Calculated properties

[DFT-r2SCAN] Co2O3 (space group C2/m): formation energy from the elements = -1.23 eV per atom
[DFT-r2SCAN] Fe5Zr (space group F-43m): formation energy from the elements = -0.11 eV per atom
[DFT-r2SCAN] As2FeNiSr (space group I-4m2): formation energy from the elements = -0.69 eV per atom
[DFT-HSE06] ordered K0.5Na0.5ZnP (space group P-3m1): formation energy from the elements = -0.51 eV per atom
[DFT-r2SCAN] ordered AgTa0.5Nb0.5S2 (space group P-6m2): formation energy from the elements = -0.92 eV per atom
[DFT-PBE] WNi2Os3 (space group P21/m), no spin: formation energy from the elements = -0.05 eV per atom
[DFT-PBE] AsCuK2 (space group Cmcm): formation energy from the elements = -0.36 eV per atom
[r2SCAN+rVV10] Bi4CdTe7 (space group P-3m1): formation energy from the elements = -0.30 eV per atom